DFT results

[transition-state theory on r2SCAN+rVV10] amorphous phase of Sc₂O₃, one H2 molecule, at one cell's bottleneck, in a ring of 3 Sc and 3 O atoms, centred 1.8 Å from the nearest atom of the undisturbed glass, closest contact H to Sc 1.94 Å (remark: not checked against measurements; a learned potential made the glass; for the intact gas, which may also react with the glass; uncertain by an order of magnitude or more; a real film may be far more permeable): base-10 logarithm of the gas permeability of that cell in mol/(m·s·Pa) at 25 °C in the dilute limit = -49.5, base-10 logarithm of the gas permeability of that cell in mol/(m·s·Pa) at 200 °C in the dilute limit = -36.3, base-10 logarithm of the gas permeability of that cell in mol/(m·s·Pa) at 400 °C in the dilute limit = -29.7
[transition-state theory on PBE0-D3(BJ) on r2SCAN+rVV10 geometries] amorphous SiOₓ with x = 1.5 (modelled as Si44O66), one N2 molecule (remark: not checked against measurements; the glass is a bond-switching model; uncertain by an order of magnitude or more; a real film may be far more permeable; in some cells the top is approximate, as no saddle converged): lg P at 25 °C (permeability P in mol/(m·s·Pa), dilute permeant, median over 5 cells) = -34.0, lg P at 200 °C (permeability P in mol/(m·s·Pa), dilute permeant, median over 5 cells) = -27.2, lg P at 400 °C (permeability P in mol/(m·s·Pa), dilute permeant, median over 5 cells) = -23.6, lg P at 900 °C (permeability P in mol/(m·s·Pa), dilute permeant, median over 5 cells) = -19.9
[transition-state theory on PBE0-D3(BJ) on r2SCAN+rVV10 geometries] amorphous phase of Ta₂O₅, one Ne atom (remark: not checked against measurements; a learned potential made the glass; uncertain by an order of magnitude or more; a real film may be far more permeable; in some cells the top is approximate, as no saddle converged, or the barrier is only a lower bound for its path): lg P at 25 °C (permeability P in mol/(m·s·Pa), dilute permeant, median over 5 cells) = -39.5, lg P at 200 °C (permeability P in mol/(m·s·Pa), dilute permeant, median over 5 cells) = -30.1, lg P at 400 °C (permeability P in mol/(m·s·Pa), dilute permeant, median over 5 cells) = -25.3
[transition-state theory on r2SCAN+rVV10] Si₃₀B₈O₇₂ glass (a borosilicate with cation ratio B:Si = 4:15), one CO2 molecule, at one cell's bottleneck, in a ring of 8 Si, 2 B and 10 O atoms, centred 1.78 Å from the nearest atom of the undisturbed glass, closest contact C to O 2.39 Å (remark: not checked against measurements; the glass is a bond-switching model; may hold only below about 10^4 Pa; uncertain by an order of magnitude or more; a real film may be far more permeable): base-10 logarithm of the gas permeability of that cell in mol/(m·s·Pa) at 25 °C in the dilute limit = -32.0
[transition-state theory on rev-vdW-DF2 on r2SCAN+rVV10 geometries] amorphous phase of ZrSiO₄, one H2O molecule (remark: not checked against measurements; a learned potential made the glass; may hold only below about 10^-7 Pa; for the intact gas, which may also react with the glass; uncertain by an order of magnitude or more; a real film may be far more permeable; in some cells one of the path's saddles is unconfirmed, so the barrier may be too low, or a lower path may be missing): lg P at 25 °C (permeability P in mol/(m·s·Pa), dilute permeant, median over 5 cells) = -27.3
[transition-state theory on r2SCAN+rVV10] amorphous GeSe2, one HCl molecule, at one cell's bottleneck, centred 2.19 Å from the nearest atom of the undisturbed glass, closest contact H to Se 2.04 Å (remark: not checked against measurements; a learned potential made the glass; may hold only below about 10^4 Pa; uncertain by an order of magnitude or more; a real film may be far more permeable): base-10 logarithm of the gas permeability of that cell in mol/(m·s·Pa) at 25 °C in the dilute limit = -21.1
[transition-state theory on PBE0-D3(BJ) on r2SCAN+rVV10 geometries] amorphous Zr2Al2O7, one Kr atom (remark: not checked against measurements; a learned potential made the glass; uncertain by an order of magnitude or more; a real film may be far more permeable; in some cells the gas only turns or shifts at the saddle, or a lower path may be missing, or what the saddle joins is unconfirmed, or the barrier is only a lower bound for its path): lg P at 25 °C (permeability P in mol/(m·s·Pa), dilute permeant, median over 5 cells) = -116.6, lg P at 200 °C (permeability P in mol/(m·s·Pa), dilute permeant, median over 5 cells) = -78.9, lg P at 400 °C (permeability P in mol/(m·s·Pa), dilute permeant, median over 5 cells) = -59.8
[transition-state theory on r2SCAN on r2SCAN+rVV10 geometries] amorphous phase of CaMgSi₂O₆, one Ar atom (remark: not checked against measurements; a learned potential made the glass; uncertain by an order of magnitude or more; a real film may be far more permeable; in some cells a lower path may be missing, or the top is approximate, as no saddle converged): lg P at 25 °C (permeability P in mol/(m·s·Pa), dilute permeant, median over 5 cells) = -59.7, lg P at 200 °C (permeability P in mol/(m·s·Pa), dilute permeant, median over 5 cells) = -42.9, lg P at 400 °C (permeability P in mol/(m·s·Pa), dilute permeant, median over 5 cells) = -34.4, lg P at 900 °C (permeability P in mol/(m·s·Pa), dilute permeant, median over 5 cells) = -25.8
[transition-state theory on r2SCAN+rVV10] amorphous MgAl2O4, one triplet O2 molecule, at one cell's bottleneck, in a ring of 4 Al, 1 Mg and 5 O atoms, centred 1.93 Å from the nearest atom of the undisturbed glass, closest contact O to Al 2.22 Å (remark: not checked against measurements; a learned potential made the glass; bonds of the glass change; the search can miss sites where the gas takes an electron or reacts; for the intact gas, which may also react with the glass; the gas is partly an ion, which semilocal DFT favours; some of the gas's spin passes to the glass; one of the path's saddles is unconfirmed, so the barrier may be too low; a lower path may be missing; uncertain by an order of magnitude or more; a real film may be far more permeable): base-10 logarithm of the gas permeability of that cell in mol/(m·s·Pa) at 25 °C in the dilute limit = -88.0, base-10 logarithm of the gas permeability of that cell in mol/(m·s·Pa) at 200 °C in the dilute limit = -61.2, base-10 logarithm of the gas permeability of that cell in mol/(m·s·Pa) at 400 °C in the dilute limit = -47.5
[transition-state theory on r2SCAN+rVV10] amorphous phase of LaAlO₃, one Ne atom (remark: not checked against measurements; a learned potential made the glass; uncertain by an order of magnitude or more; a real film may be far more permeable; in some cells the top is approximate, as no saddle converged): lg P at 25 °C (permeability P in mol/(m·s·Pa), dilute permeant, median over 5 cells) = -44.9, lg P at 200 °C (permeability P in mol/(m·s·Pa), dilute permeant, median over 5 cells) = -33.5, lg P at 400 °C (permeability P in mol/(m·s·Pa), dilute permeant, median over 5 cells) = -27.7
[transition-state theory on r2SCAN+rVV10] amorphous As2Se3, one N2 molecule, at one cell's bottleneck, centred 2.44 Å from the nearest atom of the undisturbed glass, closest contact N to Se 2.86 Å (remark: not checked against measurements; a learned potential made the glass; the top is approximate, as no saddle converged; uncertain by an order of magnitude or more; a real film may be far more permeable): base-10 logarithm of the gas permeability of that cell in mol/(m·s·Pa) at 25 °C in the dilute limit = -26.6, base-10 logarithm of the gas permeability of that cell in mol/(m·s·Pa) at 200 °C in the dilute limit = -22.2, base-10 logarithm of the gas permeability of that cell in mol/(m·s·Pa) at 400 °C in the dilute limit = -20.0
[transition-state theory on r2SCAN+rVV10] amorphous phase of La₂Si₂O₇, one H2 molecule, at one cell's bottleneck, in a ring of 2 La, 3 Si and 5 O atoms, centred 1.76 Å from the nearest atom of the undisturbed glass, closest contact H to O 1.96 Å (remark: not checked against measurements; a learned potential made the glass; a structure isn't fully relaxed; the top is approximate, as no saddle converged; uncertain by an order of magnitude or more; a real film may be far more permeable): base-10 logarithm of the gas permeability of that cell in mol/(m·s·Pa) at 25 °C in the dilute limit = -31.5, base-10 logarithm of the gas permeability of that cell in mol/(m·s·Pa) at 200 °C in the dilute limit = -24.8, base-10 logarithm of the gas permeability of that cell in mol/(m·s·Pa) at 400 °C in the dilute limit = -21.3, base-10 logarithm of the gas permeability of that cell in mol/(m·s·Pa) at 900 °C in the dilute limit = -17.7
[transition-state theory on r2SCAN+rVV10] amorphous SiOₓ with x = 1.75 (modelled as Si40O70), one NH3 molecule, at one cell's bottleneck, in a ring of 7 Si and 7 O atoms, centred 1.78 Å from the nearest atom of the undisturbed glass, closest contact N to Si 1.93 Å (remark: not checked against measurements; the glass is a bond-switching model; uncertain by an order of magnitude or more; a real film may be far more permeable): base-10 logarithm of the gas permeability of that cell in mol/(m·s·Pa) at 200 °C in the dilute limit = -21.9, base-10 logarithm of the gas permeability of that cell in mol/(m·s·Pa) at 400 °C in the dilute limit = -20.1, base-10 logarithm of the gas permeability of that cell in mol/(m·s·Pa) at 900 °C in the dilute limit = -18.2
[transition-state theory on r2SCAN+rVV10] amorphous phase of Nb₂O₅, one triplet O2 molecule, at one cell's bottleneck, in a ring of 5 Nb and 5 O atoms, centred 2.16 Å from the nearest atom of the undisturbed glass, closest contact O to O 2.47 Å (remark: not checked against measurements; a learned potential made the glass; the search can miss sites where the gas takes an electron or reacts; uncertain by an order of magnitude or more; a real film may be far more permeable): base-10 logarithm of the gas permeability of that cell in mol/(m·s·Pa) at 25 °C in the dilute limit = -38.6, base-10 logarithm of the gas permeability of that cell in mol/(m·s·Pa) at 200 °C in the dilute limit = -30.1, base-10 logarithm of the gas permeability of that cell in mol/(m·s·Pa) at 400 °C in the dilute limit = -25.8
[transition-state theory on r2SCAN+rVV10] amorphous phase of TiSi₂O₆, one NH3 molecule, at one cell's bottleneck, in a ring of 5 Ti, 7 Si and 12 O atoms, centred 1.95 Å from the nearest atom of the undisturbed glass, closest contact H to O 2.20 Å (remark: not checked against measurements; a learned potential made the glass; may hold only below about 10^-7 Pa; a lower path may be missing; uncertain by an order of magnitude or more; a real film may be far more permeable): base-10 logarithm of the gas permeability of that cell in mol/(m·s·Pa) at 25 °C in the dilute limit = -17.4
[transition-state theory on PBE0-D3(BJ) on r2SCAN+rVV10 geometries] amorphous GeO2, one He atom (remark: not checked against measurements; a learned potential made the glass; uncertain by an order of magnitude or more; a real film may be far more permeable): lg P at 25 °C (permeability P in mol/(m·s·Pa), dilute permeant, median over 5 cells) = -16.7, lg P at 200 °C (permeability P in mol/(m·s·Pa), dilute permeant, median over 5 cells) = -15.4, lg P at 400 °C (permeability P in mol/(m·s·Pa), dilute permeant, median over 5 cells) = -14.6